Computed values

With r2SCAN meta-GGA, we obtain for Nb2LaN4 in Cmcm, orthorhombic a resistivity times mean free path along worst axis of 140 ×10⁻¹⁶ Ω m². Calculations on graphite (carbon) in P63/mmc, hexagonal with r2SCAN+rVV10 yield an electrons per atom (filled shells, C 2p) of 2.9 and a band centre from the Fermi level (filled shells, C 2p) of -7.12 eV. With HSE06 hybrid DFT, we obtain for CuYBaTe3 in P21/m, monoclinic a calculated least direct gap of 1.03 eV, a calculated band gap with spin-orbit coupling of 0.87 eV and a calculated least direct gap with spin-orbit coupling of 0.87 eV. With r2SCAN+U, we obtain for Rb3NpF7 in Cm a nearest neighbours (Np–F) of 2.21 Å and a nearest neighbours (Rb–F) of 2.73 Å. Calculations on Rh2SbTe3 in Pm, monoclinic with r2SCAN meta-GGA yield a states at Fermi level with spin-orbit coupling of 0.47 per eV per atom. With r2SCAN meta-GGA, we obtain for Pt2SeS in P-4m2, tetragonal a gap slope with pressure of 19.1 meV/GPa, a calculated gap slope with log volume of -2.31 eV, a calculated least direct gap slope with log volume of -2.31 eV and a hydrostatic bulk modulus of 121 GPa. Calculations on Cs2Ge2S5 in C2/c, monoclinic with r2SCAN+rVV10 yield a nearest neighbours (Ge–S) of 2.12 Å and a nearest neighbours (Cs–S) of 3.41 Å. Calculations on Pt2Sr3Sb3 in Cmcm, orthorhombic with r2SCAN+rVV10 yield a mean Bader charge (Sr) of 1.37 e, a mean Bader charge (Pt) of -1.26 e and a mean Bader charge (Sb) of -0.52 e.